First-principles data

clean (0001) surface of ruthenium, Hf(NO3)4 adsorbed on a full inhibitor layer of aniline (bound by aniline → C6H6N* + ½ H2; 1.9 per nm²), 1.57 nm² cell | optB88-vdW//r²SCAN+rVV10 (remark: not checked against measurements) | energy of molecular adsorption, with negative values meaning bound: -3.26 eV
aqueous-phase reaction Ge(SiH3)2(OH)-GeH3 + H2O (Ge–Ge cleavage, SiGe cluster model), 3 further explicit waters, in pure water, associative path | ωB97M-V/SMD//B3LYP-D4 (remark: this method missed its lab check; the change with temperature is unreliable; ωB97M-V's barriers for Ge and SiGe are far above those from measured etch rates) | Gibbs free energy barrier at 80 °C (largest rise from the reactants or any preceding minimum): 154.8 kJ/mol | lg(k/s⁻¹) per bond from Eyring theory in pure H2O at 80 °C: -10.0 | Gibbs free energy barrier at 160 °C (largest rise from the reactants or any preceding minimum): 168.9 kJ/mol | lg(k/s⁻¹) per bond from Eyring theory in pure H2O at 160 °C: -7.4
clean GaN(10-10), surface Ga atom (bonded to 3 N, and to Cl of the adsorbate; level with the adsorbate-free surface's top heavy atom) beside reacted MoO2Cl2 (split into ClMoO2 (on Ga and N) and Cl (on Ga)), coverage 1.01 per nm² | r²SCAN+rVV10 (remark: other products may be lower) | Ga-N bond length (min): 1.90 Å | maximum bond distance r_max(Ga–N): 1.99 Å | surface–adsorbate Ga–Cl bond length: 2.21 Å
amorphous WO3 with an OH density of 4.1 nm⁻², as a model of native W oxide, reaction SiMe2(NMe2)2 → SiMe2(NMe2)* + NMe2* (SiMe2(NMe2)2 = bis(dimethylamino)dimethylsilane), 1.46 nm² cell, gas at 10 Pa | transition-state theory on rev-vdW-DF2//r²SCAN+rVV10 (remark: this method missed its lab check on sticking probabilities; one patch of a glass that a learned potential made; with estimated vibrations) | log10 of the rate constant from the adsorbed state in s⁻¹ at 250 °C: 7.1
gaseous Hf(NMe2)4, name: tetrakis(dimethylamido)hafnium (TDMAH) | ωB97M-V//ωB97X-D3(BJ) | nitrogen 2p content of the orbital vacated by vertical electron removal: 74 % | hydrogen 1s content of the orbital vacated by vertical electron removal: 18 % | rms radius of the hole orbital for vertical ionization: 2.2 Å
N vacancy near the interface of pseudomorphic Al0.25Ga0.75N on GaN(0001), 3.5 Å into the Al0.25Ga0.75N from interface 1, the Ga face, (0001), of GaN against Al0.25Ga0.75N, at a site bonded to 1 Al + 3 Ga | HSE06 (remark: one site in one model; this method missed its lab check; includes rebonding) | mass-weighted displacement ΔQ between charge states +3 and +1: 7.3 amu^½ Å
zinc-blende SiGe, interstitial Au atom (Au_i), an ordered alloy, in the lowest form on its migration path | HSE06 (remark: a rival form or path lies close; not checked against measurements) | lowest of the three principal elastic dipole components, charge -1, Fermi level pinned to the VBM (positive = lattice dilation): 6.4 eV | median eigenvalue of P_ij for q = -1 and E_F = E_v (positive = lattice expansion): 6.4 eV | highest elastic dipole principal value for the defect with charge -1, Fermi level at the top of the valence band (expansion positive): 16.9 eV
wurtzite GaN with 8.33% Gd on the cation sublattice, (0001) film at +2% biaxial strain, one quasi-random Ga44Gd4N48 cell, single domain | r²SCAN+rVV10 (remark: not checked against measurements) | C11: 291 GPa | C12: 110 GPa | C13: 98 GPa | C33: 307 GPa | C44: 90 GPa
pristine tungsten (110) substrate, O atom (bonded to Mo, and to 2 W of the surface) of intact adsorbed MoO2Cl2, coverage 0.88 per nm² | RPBE ΔSCF on r²SCAN+rVV10 geometries (remark: not checked against measurements; partly dissociated, with a bond stretched by over 18%; at best metastable, as a reacted form is lower) | chemical shift of the oxygen 1s binding energy relative to oxygen bonded to molybdenum in MoO2Cl2 vapour, corrected by adding the work function of the adsorbate-free surface: -3.26 eV
4H-SiC, Co dopant on a Si site (CoSi), 4H polytype, charge 0, spin 1/2, on the hexagonal site of Si, about Cs symmetry, nucleus: Co with 4 C at 1.92 to 1.96 Å, part of the defect and with the most spin | DD-PBE0 on HSE06 geometries (remark: may be spin-contaminated) | net unpaired spin inside the atomic Voronoi polyhedron: 1.012 electrons
O vacancy in the vicinity of the a-SiO2/a-HfO2 interface, 0.3 Å into the amorphous HfO2 from interface 1, at a site bonded to 1 Hf + 1 Si | r2SCAN (remark: one site in one model; a metastable level in HSE06; the same calculation in HSE06 missed its lab check) | Fermi level above the amorphous HfO2 VBM at which charge states +1 and 0 have equal formation energy: 1.65 eV
SH⁺ formation by elimination of neutral SiCl3 from gas-phase SiCl3(SH)⁺ | ωB97M-V//ωB97X-D3(BJ) (remark: not checked against measurements) | dissociation energy at 0 K: 4.25 eV
low-cristobalite SiO2(101) with 4.9 single silanol groups per square nanometre, reaction O-HfI3* + H → O-HfI2* + HI (ligand's removal by a hydrogen atom; following O-H* + HfI4 → O-HfI3* + HI; the grafted Hf is bonded to one O and one OH of the surface), 1.63 nm² cell | rev-vdW-DF2//r²SCAN+rVV10 (remark: not checked against measurements; no saddle was found) | overall energy barrier including desorption (largest rise from any state to a later one): 0.76 eV
reaction Mo((CH3)3CN)* → Mo(CH3C(CH2)(CH3)N)* + H* on Si-terminated tetragonal MoSi2(112) | RPBE//rev-vdW-DF2 (remark: this method puts whole depositions too far uphill) | energy of reaction with all species adsorbed separately: -0.08 eV
the reaction Al(C2H5)3* → Al(C2H5)2* + C2H5* on Al-terminated θ-CuAl2(001) precovered with 8.2 Cl per nm², 1.46 nm² cell | harmonic transition-state theory on optB88-vdW//rev-vdW-DF2 (remark: the same calculation in rev-vdW-DF2 missed its lab check on clean surfaces' barriers; the surface itself rearranges; any barrier to entering the layer is left out; may be too fast, as any rise to the separated fragments isn't counted) | log10 of the unblocked reaction probability per gas-surface encounter at 300 °C (no blocking by the layer): -3.3
single Mo atom on free-standing 1L 1H-MoS2 with one S vacancy in the upper face at ε = +2% (biaxial tension) | HSE06+rVV10 on r²SCAN+rVV10 geometries (remark: the same calculation in r2SCAN+rVV10 missed its lab check) | adsorption energy at the most stable site, relative to the isolated atom (positive = bound): 4.06 eV | most favourable site energy, adatom on the perfect sheet taken as zero: -2.58 eV